First-principles data

rock-salt hafnium nitride was studied in r2SCAN, where its DOS within ~0.2 eV of E_F equals 0.296 states/eV per atom and its average electron speed at the Fermi level equals 11.13 10⁵ m/s.

α-molybdenum diboride (space group P6/mmm) was studied in PBEsol, where its DOS within ~0.2 eV of E_F equals 0.484 states/eV per atom, its average electron speed at the Fermi level equals 6.572 10⁵ m/s, its Hill shear modulus equals 176.1 GPa, its Young's modulus E in the Hill approximation equals 446.6 GPa, its C11 equals 620.3 GPa and its C12 equals 143.4 GPa. As measured, MoB2 (phase not stated) has a Young's modulus of 569 GPa.

Within PBEsol, intermetallic Ag₂In (space group R3̄m) (remark: doubtful) is found to have a DOS within ~0.2 eV of E_F of 0.311 states/eV per atom.

C₃Si₂W (space group P3m1) was studied in r2SCAN, where its DOS within ~0.2 eV of E_F equals 0.244 states/eV per atom, its Drude plasma energy ħω_p averaged over directions equals 2.790 eV, its in-plane Drude plasma frequency equals 3.180 eV, its intraband plasma frequency ω_p (E ∥ c) equals 1.765 eV, its orientationally averaged ρλ figure of merit equals 24.22 10⁻¹⁶ Ω m² and its in-plane ρ_0 × λ (⊥ c) equals 19.04 10⁻¹⁶ Ω m².

CN₂Nb₂Ti (space group P6̄m2) was studied in PBEsol, where its DOS within ~0.2 eV of E_F equals 0.674 states/eV per atom, its Hill shear modulus equals 167.9 GPa, its Young's modulus E in the Hill approximation equals 424.0 GPa, its C11 equals 534.4 GPa, its C12 equals 190.8 GPa and its C13 equals 114.7 GPa.

intermetallic Li₂AgAl (space group F4̄3m) was studied in PBEsol, where its DOS within ~0.2 eV of E_F equals 0.322 states/eV per atom, its average electron speed at the Fermi level equals 9.990 10⁵ m/s, its Hill shear modulus equals 30.75 GPa, its Young's modulus E in the Hill approximation equals 77.95 GPa, its C11 equals 74.19 GPa and its C12 equals 46.72 GPa.

Within r2SCAN, purple plague (AuAl₂) (space group Fm3̄m) (+1.6% biaxial strain parallel to (110)) is found to have a DOS within ~0.2 eV of E_F of 0.295 states/eV per atom, an average electron speed at the Fermi level of 10.96 10⁵ m/s, a Drude plasma energy ħω_p averaged over directions of 7.625 eV, an orientationally averaged ρλ figure of merit of 10.26 10⁻¹⁶ Ω m², an energy relative to the unstrained structure of 4.651 meV per atom and a mean in-plane stress σ_∥ (positive = tensile) of 2.697 GPa.

Within PBEsol, ScIrSi₃ (scandium iridium silicide) (space group I4mm) is found to have a DOS within ~0.2 eV of E_F of 0.312 states/eV per atom, a Hill shear modulus of 42.07 GPa, a Young's modulus E in the Hill approximation of 114.6 GPa, a C11 of 177.9 GPa, a C12 of 101.7 GPa and a C13 of 113.8 GPa.

intermetallic TiAu (space group P4/nmm) (same cell size and shape as TiCu) was studied in revPBE, where its DOS within ~0.2 eV of E_F equals 0.420 states/eV per atom and its average electron speed at the Fermi level equals 5.113 10⁵ m/s.

Nb2InC MAX phase (space group P63/mmc) was studied in PBEsol, where its DOS within ~0.2 eV of E_F equals 0.440 states/eV per atom.

Within LDA, hcp zinc (at 20 GPa) is found to have a DOS within ~0.2 eV of E_F of 0.120 states/eV per atom.

Within r2SCAN, intermetallic LaZn (space group Pm3̄m) is found to have a DOS within ~0.2 eV of E_F of 0.944 states/eV per atom, an average electron speed at the Fermi level of 4.519 10⁵ m/s, a Drude plasma energy ħω_p averaged over directions of 5.101 eV and an orientationally averaged ρλ figure of merit of 11.18 10⁻¹⁶ Ω m².